Calculated properties

oxygen interstitial (O_i) in a-In-Ga-Zn-O with In:Ga:Zn = 10:1:1 (at a site where it rests at charge 0 as a peroxide ion, with O bonded to Ga at 1.86 Å, In at 2.40 Å, and O bonded to Zn at 2.19 Å, In at 2.20 Å, In at 2.22 Å, Fermi level at the conduction band minimum, against ½O2) was studied in HSE06 (relaxed in HSE06) (remark: a learned potential made the glass; not checked against measurements, and a related check on crystals missed; one site in one model), where its formation energy (charge 0) equals 0.97 eV, its formation energy (charge -1) equals -0.11 eV and its formation energy (charge -2) equals -0.90 eV.
Within DFT (r2SCAN), interstitial O in amorphous In-Ga-Zn oxide (In:Ga:Zn = 3:1:2) (at a site where it rests at charge 0 as a peroxide ion, with O bonded to Zn at 2.16 Å, In at 2.21 Å, In at 2.40 Å, and O bonded to In at 2.12 Å, In at 2.25 Å, Fermi level at the conduction band minimum, against ½O2) (remark: a learned potential made the glass; not checked against measurements, and a related check on crystals missed; one site in one model; includes a lasting rearrangement of the glass) is found to have a formation energy (charge -2) of -1.02 eV.
Within DD-PBE0, N occupying the oxygen site in amorphous 1:1:2 In-Ga-Zn oxide (O site, originally CN = 4 with r(O–Zn) = 1.97, 2.07 Å and r(O–In) = 2.13, 2.29 Å, E_C − E_F = 0, w.r.t. ½N₂ and ½O₂) (remark: a learned potential made the glass; not checked against measurements, and a related check on crystals missed; one site in one model) is found to have a formation energy (charge +1) of 6.43 eV and a formation energy (charge -1) of 3.47 eV.
an O vacancy near the Al₂O₃/cation-terminated In₀.₅Ga₀.₅As(001) interface (0.8 Å into the amorphous Al2O3 from interface 2, the lower cation-terminated (001) face of In0.5Ga0.5As against Al2O3, at a site bonded to 1 Al + 1 Ga + 1 In, Fermi level at the VBM of In0.5Ga0.5As, against O2 molecules) was studied in HISS (remark: one site in one model; includes a wider rearrangement of the stack; a lower structure may be missing; not checked against measurements), where its formation energy (charge +2) equals 4.04 eV.